Simulation summary

| formula | symmetry | case | theory | remark | result |
|---|---|---|---|---|---|
| BaMg2P2 | P-3m1, No. 164 | electrons as charge carriers | r²SCAN with spin–orbit coupling | - | 900 K Seebeck coefficient when doped to 1e+18 carriers per cubic centimeter -674 uV/K; 900 K Seebeck coefficient when doped to 1e+19 carriers per cubic centimeter -476 uV/K; 900 K Seebeck coefficient when doped to 1e+20 carriers per cubic centimeter -282 uV/K; 900 K Seebeck coefficient when doped to 1e+21 carriers per cubic centimeter -111 uV/K |
| Sr3BiAs | Pmmn, No. 59 | electrons as charge carriers | r²SCAN with spin–orbit coupling | The undoped crystal's own electrons and holes change the coefficient by 10 μV/K or more up to 10¹⁸ per cm³ at 900 K, and the second set's often at heavier doping and lower temperature too. Those values hang on the gap, and on giving electrons and holes the same relaxation time. r2SCAN usually makes a gap too narrow. HSE06 gives these bands a gap of 0.89 eV | 900 K Seebeck coefficient when doped to 1e+18 carriers per cubic centimeter -416 uV/K; 900 K Seebeck coefficient when doped to 1e+19 carriers per cubic centimeter -495 uV/K; 900 K Seebeck coefficient when doped to 1e+20 carriers per cubic centimeter -314 uV/K; 900 K Seebeck coefficient when doped to 1e+21 carriers per cubic centimeter -152 uV/K |
| C12H6Li2O4 | P21/c, No. 14 | hole carriers | HSE06 with spin–orbit coupling | - | 900 K Seebeck coefficient when doped to 1e+18 carriers per cubic centimeter 765 uV/K; 900 K Seebeck coefficient when doped to 1e+19 carriers per cubic centimeter 566 uV/K; 900 K Seebeck coefficient when doped to 1e+20 carriers per cubic centimeter 367 uV/K; 900 K Seebeck coefficient when doped to 1e+21 carriers per cubic centimeter 162 uV/K |
| BaMg2Si2 | I4/mmm, No. 139 | electrons as charge carriers | HSE06 with spin–orbit coupling | - | 900 K Seebeck coefficient when doped to 1e+18 carriers per cubic centimeter 4 uV/K; 900 K Seebeck coefficient when doped to 1e+19 carriers per cubic centimeter 4 uV/K; 900 K Seebeck coefficient when doped to 1e+20 carriers per cubic centimeter -1 uV/K; 900 K Seebeck coefficient when doped to 1e+21 carriers per cubic centimeter -53 uV/K |
| BaNiN3 | C2/m, No. 12 | hole carriers | HSE06 with spin–orbit coupling | - | 900 K Seebeck coefficient when doped to 1e+18 carriers per cubic centimeter 788 uV/K; 900 K Seebeck coefficient when doped to 1e+19 carriers per cubic centimeter 591 uV/K; 900 K Seebeck coefficient when doped to 1e+20 carriers per cubic centimeter 393 uV/K; 900 K Seebeck coefficient when doped to 1e+21 carriers per cubic centimeter 198 uV/K |
| Y3CuSiS7 | P63, No. 173 | electrons as charge carriers | HSE06 with spin–orbit coupling | - | 900 K Seebeck coefficient when doped to 1e+18 carriers per cubic centimeter -639 uV/K; 900 K Seebeck coefficient when doped to 1e+19 carriers per cubic centimeter -441 uV/K; 900 K Seebeck coefficient when doped to 1e+20 carriers per cubic centimeter -244 uV/K; 900 K Seebeck coefficient when doped to 1e+21 carriers per cubic centimeter -59 uV/K |
| Ba2ZnTeO6 | R-3m, No. 166 | electrons as charge carriers | r²SCAN with spin–orbit coupling | - | 900 K Seebeck coefficient when doped to 1e+18 carriers per cubic centimeter -528 uV/K; 900 K Seebeck coefficient when doped to 1e+19 carriers per cubic centimeter -332 uV/K; 900 K Seebeck coefficient when doped to 1e+20 carriers per cubic centimeter -154 uV/K |
| Ba3ZnTa2O9 | P-3m1 | electrons | r²SCAN with spin–orbit coupling | - | 900 K Seebeck coefficient when doped to 1e+18 carriers per cubic centimeter -727 uV/K; 900 K Seebeck coefficient when doped to 1e+19 carriers per cubic centimeter -530 uV/K; 900 K Seebeck coefficient when doped to 1e+20 carriers per cubic centimeter -338 uV/K; 900 K Seebeck coefficient when doped to 1e+21 carriers per cubic centimeter -175 uV/K |